Calculated properties

| Crystal | Case | Functional | Remark | Result |
|---|---|---|---|---|
| SiHF3 adsorbed on Mo(111) | - | rev-vdW-DF2 | this method missed its lab check on binding energies; some starts fell apart, so it may be short-lived | harmonic free energy of adsorption at 10 Pa (200 °C) 0.80 eV; harmonic free energy of adsorption at 10 Pa (300 °C) 1.01 eV; harmonic free energy of adsorption at 10 Pa (400 °C) 1.23 eV |
| Al(C₂H₅)₃Br* → Al(C₂H₅)₂Br* + C₂H₅* on Al/Sc-terminated Al₃Sc(111) | - | optB88-vdW//rev-vdW-DF2 | this method puts whole depositions too far uphill | reaction energy (each species adsorbed separately) -0.53 eV |
| In-Ga-O in the amorphous phase (In:Ga at. ratio 3:1) | O atom (bonded to 3 In and 1 Ga; 2.61 Å from the defect) at an O vacancy holding one H (charge +1; as H on metal; the missing O was bonded to 1 In and 2 Ga; nearest metals Ga at 2.1 Å, In at 2.3 Å, Ga at 2.7 Å, Ga at 3.3 Å and In at 3.5 Å) | HSE06 on r2SCAN geometries | such values missed their lab check; a learned potential made the glass | quadrupole coupling C_Q of ¹⁷O 3.20 MHz |
| amorphous InGaZnO4 (cooled at 3 K/ps) | O atom (bonded to 2 In, 1 Ga and 1 Zn at 1.91 to 2.20 Å), defect-free, quenched sample 4 | r2SCAN | such values missed their lab check; a learned potential made the glass | quadrupole coupling C_Q of ¹⁷O 1.18 MHz; field-gradient asymmetry η 0.80 |
| unsupported (112) nanosheet comprising 8 cationic layers of t-HfO₂ (P42/nmc) | indices w.r.t. 3.6×3.6×5.2 Å cell, 2×1 in-plane repeat, clean | one-shot HSE06 on r2SCAN+rVV10 orbitals and geometries | not checked against measurements; it may have no barrier to the lower form; only metastable; the k-mesh can miss a band edge | electron affinity (from the bulk band edge, mean of both faces) 1.62 eV |
| In-Zn-O in the amorphous phase (In:Zn at. ratio 1:1) | Zn atom (bonded to 5 O; 2.51 Å from the defect) at interstitial H (charge +1; as a hydroxyl; nearest metals Zn at 2.2 Å, Zn at 2.4 Å, Zn at 2.5 Å, In at 2.6 Å and In at 2.7 Å) | r2SCAN | not checked against measurements; a learned potential made the glass; includes a lasting rearrangement of the glass; without the cell's charged background, about 0.2 eV higher per unit of positive charge; with the core hole its sign may differ | initial-state Zn 1s binding-energy shift (relative to its element's mean in the defect-free film) 0.12 eV; initial-state Zn 1s binding-energy shift (relative to the same atom without the defect) 0.00 eV |
| 4H-silicon carbide | beryllium atom occupying a carbon lattice site (BeC), at the k site of C, total magnetic moment 1 μ_B for q = -1 and 0 μ_B for q = -2 | r2SCAN | the same atoms are lower as another defect; such energies were too low in their lab check | vertical emission energy if radiative (electron capture at charge -1) 0.32 eV; vertical photoionization energy (electron release from charge -2) 1.10 eV; vertical emission energy if radiative (hole capture at charge -2) 1.51 eV; vertical photoionization energy (hole release from charge -1) 2.29 eV |
| the gas-phase dissociation TaCl(OH) → TaCl + OH | - | PBE0-D3(BJ)//ωB97X-D3(BJ) | not checked against measurements; includes a large, rough spin-orbit shift; a ground state's spin is unsure | bond dissociation energy at 0 K 5.71 eV |
| Ru growth on Ru(0001) by thermal ALD, half-cycle A: RuOF₄, half-cycle B: SiH(CH₃)₃ | doses: 10 Pa for 2 s then 100 Pa for 10 s, with 5 s purges | a mean-field microkinetic model on RPBE//rev-vdW-DF2 (worse than guessing on published processes) | this model missed its lab check; some by-products' volatility is assumed; no growth of Ru, with solid RuO2 favoured; that may be false, as this functional puts deposition too far uphill | net Ru growth per cycle (100 °C) 0.00 atoms/nm²; net Ru growth per cycle (200 °C) 0.00 atoms/nm² |
| dissociative electron capture by B(NH₂)₃ in the gas phase giving B(NH₂)₂ + NH₂⁻ | - | B2GP-PLYP-D3(BJ)//ωB97X-D3(BJ) | not checked against measurements | thermochemical threshold energy at 0 K 4.64 eV |
| CH₃CH₂CH₂* → CH₃CHCH₂* + H* on the Si-terminated tetragonal MoSi₂(112) surface | - | harmonic transition-state theory on optB88-vdW//rev-vdW-DF2 | the same calculation in rev-vdW-DF2 missed its lab check on barriers; the barrier may be too low, as DFT didn't follow the whole path | log10 of the forward rate constant in s⁻¹ (200 °C) -3.8; log10 of the forward rate constant in s⁻¹ (300 °C) -0.7; log10 of the forward rate constant in s⁻¹ (400 °C) 1.4; log10 of the backward rate constant in s⁻¹ (300 °C, per site at unit coverages) 1.4 |
| (101) face of alpha-cristobalite SiO₂ carrying 4.9 hydroxyls per square nanometre as single silanols | C atom (in C9H23HfN3; bonded to 3 H and N; C-N 1.46 Å) of the adsorbed product of the step O-Hf(NEtMe)3* + H → O-Hf(NEtMe)2(NMeCHMe)* + H2 (earlier: Hf(NEtMe)4 binds at O-H and loses NEtMe as HNEtMe), coverage 0.61 × 10¹⁴ cm⁻² | r2SCAN on r2SCAN+rVV10 geometries | the product may have lower forms | Bader charge of C (ground state) 0.32 e; Bader charge of C (with the core hole, counting its charge) -0.77 e; adsorbate's gain of Bader electrons with the core hole (which overstates the charge transfer) 0.10 |